First-principles data

When the gas-phase ion-pair formation e⁻ + iPrCp → C5H4⁻ (SMILES [C]1C=CC=C1) + iPr⁺ + e⁻ (parent molecule: isopropylcyclopentadienyl radical) is calculated with r²SCAN-D4//ωB97X-D3(BJ) (remark: not checked against measurements), the thermochemical onset at 0 K is 9.75 eV.